r²SCAN run on Ba5(BO3)3F (Pnma, no. 62) finished: F 2p orbital occupancy per atom = 5.8, F 2p-band center vs. VBM (occupied states) = -3.11 eV
r²SCAN run on In5GaF8 (I-4) finished: Ga 4p orbital occupancy per atom = 0.6, Ga 4p-band center vs. VBM (occupied states) = -5.76 eV, F 2p orbital occupancy per atom = 5.6, F 2p-band center vs. VBM (occupied states) = -4.76 eV
r²SCAN run on CeTh2O6 (P-3m1, no. 164) finished: Th 5f orbital occupancy per atom = 0.6, Th 5f-band center vs. VBM (occupied states) = -1.26 eV, O 2p orbital occupancy per atom = 4.7, O 2p-band center vs. VBM (occupied states) = -1.59 eV
r²SCAN run on Zr5S8 (C2/m, no. 12) finished: Zr 4d orbital occupancy per atom = 2.8, S 3p orbital occupancy per atom = 4.6, DOS-weighted average of E − EF over occupied S 3p states = -4.24 eV